Relaxed structures from a DFT study of Si on Ni's site at the 1/2⟨110⟩ edge dislocation in Ni (Fm-3m)

They can include metastable forms and reference structures, such as a clean host or a free molecule. Learned potentials proposed many of the starting structures, and made any amorphous part.

The defect in the dipole's cell (Ni743Si, net moment 475.9 μB), relaxed in RPBE with the first 502 atoms held:
744
Lattice="39.1815 0 0 0.065 24.6281 2.177 0 0 8.7077" pbc="T T T"
Ni 13.014 1.258 0.639
Ni 28.683 6.847 0.636
Ni 23.668 6.92 0.636
Ni 26.174 6.865 0.636
Ni 31.193 6.863 0.636
Ni 33.701 6.915 0.635
Ni 21.172 7.009 0.636
Ni 36.202 7.001 0.634
Ni 18.698 7.128 0.649
Ni 38.684 7.111 0.64
Ni 26.06 0.731 0.725
Ni 28.665 0.705 0.728
Ni 31.269 0.728 0.726
Ni 23.46 0.802 0.715
Ni 33.866 0.796 0.716
Ni 20.858 0.911 0.698
Ni 36.464 0.9 0.699
Ni 18.248 1.038 0.679
Ni 39.068 1.021 0.682
Ni 15.633 1.165 0.658
Ni 1.95 7.242 0.672
Ni 16.267 7.271 0.694
Ni 4.35 7.377 0.751
Ni 13.881 7.39 0.792
Ni 6.726 7.414 0.866
Ni 9.112 7.386 0.933
Ni 11.504 7.396 0.901
Ni 17.029 3.124 1.344
Ni 3.725 3.226 1.322
Ni 14.4 3.247 1.309
Ni 6.372 3.305 1.284
Ni 9.052 3.316 1.261
Ni 11.738 3.307 1.273
Ni 25.069 15.135 1.347
Ni 24.807 2.797 1.403
Ni 27.382 2.752 1.409
Ni 29.956 2.751 1.409
Ni 32.53 2.794 1.404
Ni 22.227 2.881 1.39
Ni 35.106 2.874 1.392
Ni 19.637 2.994 1.37
Ni 37.691 2.981 1.375
Ni 1.107 3.103 1.352
Ni 24.971 8.947 1.364
Ni 27.45 8.913 1.356
Ni 29.931 8.911 1.356
Ni 32.411 8.943 1.363
Ni 22.498 9.021 1.375
Ni 34.887 9.013 1.372
Ni 20.04 9.131 1.393
Ni 37.35 9.117 1.386
Ni 0.614 9.246 1.412
Ni 17.6 9.268 1.424
Ni 32.336 15.127 1.351
Ni 22.64 15.215 1.405
Ni 34.765 15.207 1.408
Ni 20.211 15.354 1.45
Ni 15.171 9.404 1.471
Ni 12.743 9.474 1.529
Ni 17.768 15.489 1.479
Ni 7.706 5.32 1.839
Ni 10.4 5.315 1.826
Ni 4.979 5.29 1.928
Ni 13.115 5.297 1.888
Ni 28.704 17.22 1.934
Ni 18.449 5.08 2.047
Ni 2.304 5.186 2.016
Ni 15.824 5.208 1.991
Ni 26.314 17.205 1.98
Ni 31.092 17.194 1.988
Ni 26.131 4.813 2.101
Ni 28.675 4.793 2.104
Ni 31.219 4.811 2.102
Ni 23.583 4.872 2.093
Ni 33.765 4.868 2.095
Ni 21.026 4.964 2.076
Ni 36.318 4.956 2.081
Ni 38.884 5.065 2.058
Ni 23.775 11.042 2.103
Ni 26.235 10.99 2.083
Ni 28.695 10.974 2.074
Ni 31.156 10.986 2.083
Ni 33.618 11.035 2.101
Ni 21.322 11.14 2.126
Ni 36.073 11.129 2.122
Ni 23.938 17.223 2.092
Ni 33.468 17.216 2.102
Ni 18.88 11.273 2.152
Ni 16.441 11.41 2.183
Ni 21.547 17.353 2.184
Ni 19.109 17.493 2.223
Ni 27.405 23.308 2.239
Ni 30.05 23.306 2.238
Ni 24.772 23.355 2.228
Ni 32.679 23.351 2.227
Ni 35.293 23.446 2.207
Ni 22.154 23.455 2.208
Ni 19.539 23.582 2.188
Ni 16.931 23.709 2.169
Ni 16.941 1.103 2.846
Ni 14.324 1.217 2.825
Ni 29.938 6.85 2.813
Ni 24.92 6.888 2.813
Ni 27.428 6.852 2.813
Ni 32.447 6.885 2.813
Ni 22.418 6.961 2.812
Ni 34.953 6.954 2.812
Ni 19.931 7.065 2.817
Ni 37.446 7.053 2.812
Ni 0.732 7.174 2.829
Ni 17.476 7.196 2.843
Ni 27.479 13.049 2.788
Ni 29.92 13.046 2.789
Ni 25.035 13.074 2.814
Ni 32.365 13.067 2.815
Ni 34.812 13.142 2.85
Ni 22.589 13.151 2.85
Ni 27.362 0.712 2.904
Ni 29.968 0.711 2.905
Ni 24.76 0.761 2.898
Ni 32.568 0.757 2.899
Ni 35.164 0.845 2.885
Ni 22.16 0.853 2.884
Ni 19.554 0.973 2.865
Ni 37.765 0.959 2.868
Ni 3.156 7.313 2.882
Ni 15.07 7.342 2.914
Ni 20.15 13.279 2.883
Ni 17.709 13.417 2.911
Ni 5.539 7.412 2.986
Ni 12.693 7.405 3.028
Ni 20.642 19.477 3.014
Ni 18.051 19.599 2.978
Ni 7.917 7.398 3.088
Ni 10.31 7.385 3.107
Ni 34.149 19.347 3.078
Ni 23.295 19.355 3.089
Ni 26.022 19.294 3.191
Ni 28.723 19.287 3.222
Ni 31.426 19.287 3.182
Ni 7.709 3.316 3.446
Ni 10.396 3.313 3.439
Ni 38.988 3.041 3.541
Ni 18.335 3.058 3.535
Ni 2.413 3.166 3.515
Ni 15.718 3.189 3.505
Ni 5.044 3.275 3.48
Ni 13.074 3.287 3.467
Ni 26.21 8.926 3.536
Ni 28.69 8.908 3.532
Ni 31.171 8.923 3.536
Ni 23.733 8.979 3.546
Ni 33.65 8.973 3.544
Ni 26.282 15.124 3.499
Ni 28.702 15.123 3.478
Ni 31.123 15.117 3.502
Ni 28.669 2.746 3.586
Ni 23.518 2.835 3.574
Ni 26.095 2.769 3.584
Ni 31.243 2.767 3.585
Ni 33.817 2.83 3.576
Ni 20.934 2.935 3.558
Ni 36.397 2.925 3.561
Ni 21.267 9.072 3.56
Ni 36.121 9.061 3.555
Ni 18.818 9.197 3.583
Ni 38.576 9.179 3.574
Ni 16.385 9.34 3.623
Ni 23.854 15.164 3.553
Ni 33.551 15.156 3.557
Ni 21.427 15.282 3.606
Ni 35.98 15.273 3.609
Ni 18.992 15.424 3.644
Ni 13.957 9.45 3.677
Ni 16.54 15.546 3.665
Ni 32.739 21.32 3.747
Ni 22.068 21.431 3.714
Ni 35.373 21.423 3.711
Ni 19.453 21.563 3.685
Ni 16.857 21.684 3.663
Ni 24.708 21.325 3.751
Ni 27.382 21.292 3.781
Ni 30.07 21.288 3.779
Ni 9.055 5.318 4.001
Ni 11.751 5.312 4.023
Ni 6.346 5.315 4.052
Ni 14.48 5.262 4.12
Ni 27.507 17.217 4.121
Ni 29.9 17.211 4.126
Ni 19.742 5.019 4.241
Ni 37.598 5.008 4.248
Ni 0.997 5.125 4.218
Ni 17.145 5.144 4.201
Ni 3.63 5.245 4.156
Ni 25.125 17.199 4.21
Ni 32.28 17.189 4.22
Ni 24.858 4.838 4.275
Ni 27.404 4.798 4.28
Ni 29.947 4.797 4.28
Ni 32.491 4.835 4.277
Ni 22.306 4.915 4.263
Ni 35.04 4.909 4.266
Ni 25.005 11.011 4.269
Ni 27.465 10.979 4.253
Ni 29.926 10.977 4.254
Ni 32.387 11.005 4.269
Ni 22.548 11.086 4.291
Ni 34.847 11.077 4.288
Ni 20.1 11.204 4.315
Ni 37.297 11.19 4.31
Ni 17.661 11.343 4.344
Ni 22.747 17.28 4.322
Ni 34.66 17.274 4.329
Ni 15.63 23.765 4.337
Ni 15.22 11.467 4.377
Ni 20.335 17.426 4.386
Ni 17.874 17.554 4.407
Ni 26.086 23.325 4.412
Ni 28.728 23.302 4.417
Ni 31.367 23.322 4.411
Ni 23.463 23.399 4.395
Ni 33.986 23.393 4.394
Ni 20.846 23.517 4.375
Ni 36.598 23.506 4.375
Ni 18.234 23.647 4.355
Ni 18.248 1.038 5.032
Ni 39.068 1.021 5.036
Ni 15.633 1.165 5.012
Ni 13.014 1.258 4.993
Ni 28.683 6.847 4.99
Ni 23.668 6.92 4.989
Ni 26.174 6.865 4.99
Ni 31.193 6.863 4.99
Ni 33.701 6.915 4.989
Ni 21.172 7.009 4.99
Ni 36.202 7.001 4.988
Ni 18.698 7.128 5.003
Ni 38.684 7.111 4.994
Ni 1.95 7.242 5.026
Ni 16.267 7.271 5.048
Ni 28.699 13.046 4.962
Ni 23.811 13.104 5.009
Ni 26.257 13.056 4.975
Ni 31.142 13.051 4.976
Ni 33.589 13.097 5.01
Ni 21.369 13.211 5.044
Ni 36.033 13.2 5.043
Ni 26.06 0.731 5.079
Ni 28.665 0.706 5.082
Ni 31.269 0.728 5.08
Ni 23.46 0.802 5.069
Ni 33.866 0.796 5.069
Ni 20.858 0.911 5.052
Ni 36.464 0.9 5.053
Ni 4.35 7.376 5.105
Ni 13.881 7.39 5.146
Ni 18.93 13.349 5.075
Ni 16.486 13.479 5.1
Ni 16.768 19.653 5.144
Ni 6.726 7.414 5.22
Ni 21.957 19.413 5.221
Ni 35.48 19.403 5.214
Ni 19.341 19.54 5.171
Ni 9.112 7.386 5.287
Ni 11.504 7.395 5.255
Ni 24.656 19.314 5.321
Ni 32.793 19.306 5.309
Ni 27.377 19.29 5.393
Ni 30.069 19.285 5.389
Ni 6.372 3.305 5.638
Ni 9.051 3.316 5.615
Ni 11.738 3.307 5.626
Ni 22.227 2.881 5.744
Ni 35.106 2.874 5.746
Ni 19.637 2.994 5.724
Ni 37.691 2.981 5.728
Ni 1.107 3.103 5.706
Ni 17.029 3.124 5.698
Ni 3.725 3.226 5.675
Ni 14.4 3.247 5.663
Ni 24.971 8.947 5.717
Ni 27.45 8.913 5.71
Ni 29.931 8.911 5.71
Ni 32.411 8.943 5.716
Ni 22.498 9.021 5.729
Ni 34.887 9.013 5.726
Ni 20.04 9.131 5.746
Ni 37.35 9.117 5.739
Ni 25.069 15.135 5.701
Ni 27.492 15.124 5.66
Ni 29.911 15.119 5.662
Ni 32.336 15.127 5.705
Ni 24.807 2.797 5.757
Ni 27.382 2.752 5.762
Ni 29.956 2.751 5.763
Ni 32.53 2.794 5.758
Ni 0.614 9.246 5.765
Ni 17.6 9.268 5.778
Ni 15.171 9.404 5.825
Ni 22.64 15.215 5.758
Ni 34.765 15.207 5.761
Ni 20.211 15.354 5.804
Ni 17.768 15.489 5.833
Ni 18.153 21.625 5.85
Ni 12.743 9.474 5.883
Ni 26.041 21.301 5.946
Ni 31.409 21.295 5.943
Ni 23.384 21.371 5.908
Ni 34.06 21.365 5.905
Ni 20.758 21.497 5.875
Ni 28.726 21.289 5.962
Ni 7.706 5.32 6.193
Ni 10.4 5.315 6.18
Ni 13.115 5.297 6.241
Ni 15.824 5.208 6.345
Ni 4.98 5.29 6.282
Ni 26.314 17.205 6.333
Ni 28.704 17.22 6.288
Ni 31.092 17.194 6.342
Ni 23.583 4.872 6.447
Ni 33.765 4.868 6.449
Ni 21.026 4.964 6.43
Ni 36.318 4.956 6.435
Ni 18.449 5.08 6.401
Ni 38.884 5.065 6.412
Ni 2.304 5.186 6.37
Ni 26.235 10.99 6.437
Ni 28.695 10.974 6.428
Ni 31.156 10.986 6.437
Ni 23.938 17.223 6.446
Ni 26.131 4.813 6.455
Ni 28.675 4.793 6.458
Ni 31.219 4.811 6.456
Ni 23.775 11.042 6.457
Ni 33.618 11.035 6.455
Ni 21.322 11.14 6.479
Ni 36.073 11.129 6.476
Ni 18.88 11.273 6.506
Ni 16.441 11.41 6.537
Ni 33.468 17.216 6.456
Ni 21.547 17.353 6.537
Ni 19.539 23.582 6.542
Ni 16.931 23.709 6.523
Ni 19.109 17.493 6.577
Ni 27.405 23.308 6.593
Ni 30.05 23.306 6.592
Ni 24.772 23.355 6.582
Ni 32.679 23.351 6.581
Ni 35.293 23.446 6.561
Ni 22.154 23.455 6.562
Ni 27.479 13.049 7.142
Ni 29.92 13.046 7.142
Ni 35.164 0.845 7.239
Ni 22.16 0.853 7.238
Ni 19.554 0.973 7.219
Ni 37.765 0.959 7.222
Ni 16.941 1.103 7.2
Ni 14.324 1.217 7.179
Ni 29.938 6.85 7.167
Ni 24.92 6.888 7.167
Ni 27.428 6.852 7.167
Ni 32.447 6.885 7.167
Ni 22.418 6.961 7.166
Ni 34.953 6.954 7.166
Ni 19.931 7.065 7.171
Ni 37.446 7.053 7.167
Ni 0.732 7.174 7.183
Ni 17.476 7.196 7.197
Ni 3.156 7.313 7.236
Ni 25.035 13.074 7.168
Ni 32.365 13.067 7.169
Ni 34.812 13.142 7.204
Ni 22.589 13.151 7.204
Ni 20.15 13.279 7.237
Ni 27.362 0.712 7.258
Ni 29.968 0.711 7.259
Ni 24.76 0.761 7.252
Ni 32.568 0.757 7.253
Ni 15.07 7.342 7.268
Ni 5.539 7.412 7.34
Ni 17.709 13.417 7.265
Ni 18.051 19.599 7.332
Ni 7.917 7.398 7.442
Ni 12.694 7.405 7.382
Ni 34.149 19.347 7.432
Ni 23.294 19.354 7.442
Ni 20.642 19.477 7.368
Ni 10.31 7.385 7.461
Ni 26.022 19.294 7.545
Ni 31.426 19.287 7.536
Ni 28.723 19.288 7.576
Ni 5.044 3.275 7.834
Ni 7.709 3.316 7.8
Ni 10.396 3.314 7.793
Ni 13.074 3.287 7.821
Ni 28.702 15.123 7.833
Ni 28.669 2.746 7.94
Ni 23.518 2.835 7.928
Ni 26.095 2.769 7.938
Ni 31.243 2.767 7.939
Ni 33.817 2.83 7.93
Ni 20.934 2.935 7.912
Ni 36.397 2.925 7.915
Ni 38.988 3.041 7.895
Ni 18.335 3.058 7.889
Ni 2.413 3.167 7.869
Ni 15.718 3.19 7.859
Ni 26.21 8.926 7.89
Ni 28.69 8.908 7.886
Ni 31.171 8.923 7.89
Ni 23.733 8.979 7.9
Ni 33.65 8.973 7.898
Ni 21.267 9.072 7.914
Ni 36.121 9.061 7.909
Ni 18.818 9.197 7.937
Ni 38.576 9.179 7.928
Ni 26.282 15.124 7.853
Ni 31.123 15.117 7.856
Ni 23.854 15.164 7.907
Ni 33.551 15.156 7.911
Ni 16.385 9.34 7.977
Ni 13.957 9.45 8.031
Ni 21.427 15.282 7.961
Ni 35.98 15.273 7.963
Ni 18.992 15.424 7.998
Ni 16.54 15.546 8.019
Ni 19.453 21.563 8.038
Ni 16.857 21.684 8.016
Ni 24.707 21.325 8.105
Ni 27.382 21.292 8.135
Ni 30.069 21.288 8.133
Ni 32.739 21.32 8.101
Ni 22.068 21.431 8.067
Ni 35.373 21.423 8.065
Ni 6.346 5.315 8.406
Ni 9.054 5.318 8.355
Ni 11.751 5.312 8.377
Ni 3.63 5.245 8.51
Ni 14.48 5.262 8.474
Ni 27.507 17.217 8.475
Ni 29.901 17.211 8.48
Ni 24.858 4.838 8.629
Ni 27.404 4.798 8.634
Ni 29.947 4.797 8.635
Ni 32.491 4.835 8.631
Ni 22.306 4.915 8.617
Ni 35.04 4.909 8.62
Ni 19.742 5.019 8.595
Ni 37.598 5.008 8.602
Ni 0.997 5.125 8.572
Ni 17.145 5.144 8.556
Ni 25.005 11.011 8.623
Ni 27.465 10.979 8.608
Ni 29.926 10.976 8.608
Ni 32.387 11.005 8.623
Ni 22.548 11.086 8.645
Ni 34.847 11.077 8.642
Ni 25.125 17.2 8.564
Ni 32.28 17.189 8.575
Ni 20.1 11.204 8.669
Ni 37.297 11.19 8.664
Ni 17.661 11.343 8.698
Ni 15.22 11.467 8.731
Ni 22.747 17.28 8.676
Ni 34.66 17.274 8.683
Ni 20.335 17.426 8.74
Ni 23.463 23.399 8.749
Ni 33.986 23.393 8.749
Ni 20.846 23.517 8.729
Ni 36.598 23.506 8.729
Ni 18.234 23.647 8.709
Ni 15.63 23.765 8.691
Ni 17.874 17.554 8.761
Ni 26.086 23.325 8.766
Ni 28.728 23.303 8.771
Ni 31.367 23.322 8.765
Ni 28.699 13.046 9.315
Ni 26.258 13.056 9.329
Ni 31.142 13.051 9.331
Ni 23.811 13.104 9.363
Ni 33.589 13.097 9.364
Ni 21.369 13.211 9.398
Ni 36.033 13.2 9.397
Ni 18.93 13.349 9.429
Ni 16.486 13.479 9.454
Ni 19.341 19.54 9.525
Ni 16.768 19.653 9.498
Ni 21.957 19.413 9.576
Ni 35.48 19.403 9.569
Ni 24.656 19.314 9.675
Ni 27.377 19.289 9.747
Ni 30.069 19.285 9.744
Ni 32.793 19.306 9.663
Ni 27.492 15.124 10.014
Ni 29.911 15.119 10.016
Ni 20.758 21.497 10.229
Ni 18.153 21.625 10.204
Ni 26.041 21.301 10.3
Ni 28.726 21.289 10.316
Ni 31.409 21.295 10.297
Ni 23.384 21.371 10.262
Ni 34.06 21.365 10.259
Ni 5.109 1.244 0.644
Ni 7.734 1.295 0.631
Ni 10.379 1.298 0.629
Ni 2.495 1.143 0.663
Ni 3.046 9.382 1.454
Ni 5.475 9.473 1.509
Ni 37.196 15.342 1.452
Ni 0.459 15.472 1.48
Ni 2.922 15.582 1.495
Ni 15.307 15.595 1.495
Ni 5.399 15.668 1.508
Ni 7.866 15.706 1.515
Ni 10.352 15.695 1.512
Ni 12.833 15.663 1.506
Ni 7.901 9.487 1.557
Ni 10.32 9.481 1.565
Ni 38.518 11.255 2.146
Ni 6.521 23.868 2.143
Ni 9.123 23.898 2.14
Ni 11.728 23.879 2.143
Ni 1.777 11.389 2.175
Ni 4.22 11.498 2.208
Ni 13.997 11.509 2.218
Ni 6.667 11.553 2.242
Ni 35.864 17.344 2.189
Ni 38.306 17.478 2.225
Ni 1.603 17.591 2.234
Ni 16.631 17.608 2.233
Ni 4.118 17.681 2.233
Si 6.609 17.738 2.232
Ni 11.626 17.743 2.233
Ni 14.132 17.693 2.233
Ni 9.102 17.758 2.233
Ni 37.902 23.568 2.189
Ni 1.326 23.69 2.171
Ni 3.925 23.796 2.154
Ni 14.329 23.814 2.152
Ni 9.11 11.56 2.26
Ni 11.552 11.551 2.25
Ni 1.191 1.082 2.849
Ni 3.801 1.198 2.83
Ni 6.419 1.276 2.814
Ni 9.055 1.302 2.806
Ni 11.698 1.283 2.809
Ni 37.253 13.266 2.881
Ni 0.512 13.399 2.909
Ni 2.962 13.516 2.93
Ni 15.26 13.531 2.934
Ni 5.421 13.596 2.95
Ni 5.314 19.75 2.941
Ni 7.841 19.792 2.938
Ni 10.39 19.807 2.943
Ni 12.937 19.773 2.947
Ni 7.88 13.63 2.966
Ni 10.341 13.628 2.968
Ni 12.802 13.6 2.956
Ni 36.791 19.465 3.01
Ni 0.196 19.582 2.978
Ni 2.759 19.683 2.958
Ni 15.489 19.701 2.958
Ni 1.832 9.315 3.608
Ni 38.416 15.409 3.645
Ni 3.975 21.764 3.648
Ni 6.55 21.83 3.637
Ni 11.697 21.84 3.639
Ni 14.273 21.78 3.647
Ni 9.124 21.859 3.636
Ni 4.261 9.437 3.657
Ni 6.689 9.488 3.713
Ni 9.111 9.483 3.743
Ni 11.531 9.481 3.729
Ni 1.686 15.531 3.665
Ni 4.15 15.618 3.68
Ni 14.072 15.634 3.678
Ni 6.633 15.692 3.676
Ni 9.119 15.692 3.694
Ni 11.595 15.684 3.686
Ni 37.983 21.548 3.684
Ni 1.395 21.665 3.664
Ni 0.557 11.322 4.337
Ni 2.626 23.745 4.339
Ni 5.222 23.838 4.324
Ni 7.821 23.89 4.317
Ni 10.425 23.894 4.318
Ni 13.03 23.852 4.323
Ni 2.998 11.449 4.368
Ni 5.444 11.532 4.402
Ni 12.774 11.536 4.413
Ni 7.89 11.559 4.431
Ni 10.331 11.557 4.436
Ni 37.078 17.414 4.389
Ni 0.359 17.538 4.409
Ni 2.853 17.64 4.41
Ni 5.362 17.714 4.395
Ni 12.88 17.723 4.41
Ni 15.384 17.654 4.41
Ni 7.855 17.753 4.395
Ni 10.369 17.756 4.409
Ni 39.205 23.63 4.357
Ni 2.495 1.143 5.017
Ni 5.109 1.244 4.998
Ni 7.734 1.295 4.985
Ni 10.379 1.298 4.984
Ni 38.473 13.333 5.073
Ni 1.736 13.462 5.097
Ni 4.191 13.56 5.118
Ni 6.65 13.615 5.138
Ni 9.11 13.631 5.148
Ni 11.571 13.619 5.141
Ni 14.031 13.572 5.122
Ni 1.479 19.636 5.143
Ni 4.033 19.726 5.126
Ni 14.212 19.741 5.128
Ni 6.578 19.793 5.13
Ni 9.119 19.81 5.117
Ni 11.663 19.795 5.12
Ni 38.09 19.525 5.168
Ni 3.046 9.381 5.808
Ni 37.196 15.342 5.806
Ni 0.458 15.473 5.834
Ni 2.92 15.582 5.85
Ni 15.307 15.595 5.849
Ni 2.686 21.718 5.832
Ni 15.564 21.735 5.831
Ni 5.262 21.802 5.818
Ni 12.984 21.815 5.819
Ni 7.838 21.85 5.812
Ni 10.41 21.855 5.814
Ni 5.475 9.473 5.863
Ni 7.901 9.487 5.91
Ni 10.321 9.481 5.918
Ni 5.394 15.658 5.857
Ni 7.873 15.695 5.864
Ni 10.354 15.695 5.868
Ni 12.834 15.663 5.86
Ni 36.681 21.485 5.873
Ni 0.1 21.608 5.85
Ni 38.518 11.255 6.5
Ni 1.777 11.389 6.529
Ni 35.862 17.345 6.542
Ni 37.903 23.568 6.543
Ni 1.325 23.69 6.525
Ni 3.924 23.796 6.509
Ni 14.329 23.813 6.506
Ni 6.521 23.869 6.498
Ni 9.123 23.898 6.494
Ni 11.728 23.879 6.497
Ni 4.22 11.499 6.561
Ni 13.997 11.509 6.572
Ni 6.667 11.552 6.595
Ni 9.11 11.56 6.614
Ni 11.552 11.551 6.604
Ni 38.304 17.478 6.579
Ni 1.602 17.591 6.588
Ni 16.632 17.608 6.587
Ni 4.1 17.68 6.587
Ni 6.608 17.737 6.586
Ni 11.627 17.743 6.587
Ni 14.133 17.693 6.587
Ni 9.118 17.758 6.586
Ni 1.19 1.083 7.204
Ni 3.801 1.199 7.184
Ni 6.419 1.276 7.167
Ni 9.055 1.302 7.16
Ni 11.699 1.285 7.164
Ni 37.253 13.266 7.235
Ni 0.513 13.399 7.262
Ni 2.961 13.516 7.285
Ni 15.26 13.531 7.288
Ni 5.419 13.594 7.306
Ni 7.882 13.627 7.322
Ni 10.342 13.628 7.324
Ni 12.802 13.6 7.31
Ni 0.196 19.582 7.331
Ni 2.756 19.684 7.311
Ni 15.488 19.701 7.312
Ni 5.306 19.759 7.302
Ni 7.849 19.802 7.298
Ni 10.392 19.808 7.295
Ni 12.937 19.773 7.301
Ni 36.792 19.465 7.364
Ni 1.832 9.315 7.962
Ni 4.261 9.437 8.011
Ni 38.416 15.409 7.999
Ni 1.688 15.531 8.02
Ni 4.156 15.624 8.032
Ni 14.071 15.634 8.032
Ni 6.633 15.674 8.031
Ni 9.113 15.698 8.046
Ni 11.593 15.684 8.042
Ni 37.983 21.548 8.038
Ni 1.395 21.665 8.018
Ni 3.977 21.764 8.002
Ni 6.55 21.832 7.99
Ni 11.696 21.84 7.993
Ni 14.273 21.78 8.001
Ni 9.122 21.859 7.99
Ni 6.689 9.488 8.067
Ni 9.111 9.482 8.097
Ni 11.53 9.482 8.083
Ni 0.557 11.322 8.691
Ni 2.998 11.45 8.722
Ni 37.077 17.414 8.743
Ni 39.206 23.63 8.711
Ni 2.625 23.746 8.694
Ni 5.222 23.838 8.679
Ni 7.821 23.89 8.672
Ni 10.426 23.895 8.672
Ni 13.029 23.852 8.677
Ni 5.444 11.532 8.756
Ni 12.774 11.536 8.767
Ni 7.889 11.559 8.785
Ni 10.33 11.558 8.79
Ni 0.359 17.537 8.762
Ni 2.853 17.639 8.765
Ni 5.363 17.714 8.778
Ni 12.88 17.723 8.763
Ni 15.384 17.654 8.764
Ni 7.855 17.752 8.777
Ni 10.369 17.754 8.764
Ni 38.473 13.333 9.426
Ni 1.735 13.461 9.451
Ni 4.189 13.559 9.471
Ni 6.65 13.619 9.492
Ni 9.112 13.63 9.501
Ni 11.572 13.619 9.495
Ni 14.032 13.571 9.476
Ni 38.089 19.525 9.522
Ni 1.477 19.635 9.498
Ni 4.025 19.731 9.479
Ni 14.212 19.741 9.482
Ni 6.578 19.777 9.483
Ni 9.127 19.816 9.469
Ni 11.665 19.795 9.476
Ni 36.681 21.485 10.227
Ni 0.1 21.609 10.204
Ni 2.687 21.718 10.187
Ni 15.564 21.736 10.184
Ni 5.265 21.8 10.173
Ni 7.835 21.848 10.168
Ni 12.985 21.815 10.173
Ni 10.409 21.855 10.169
